Calculations on 1T-HfS2 in P-3m1 with PET-OMAD-S+D3(BJ) (machine-learned potential) yield a volume of 20 Å³/atom.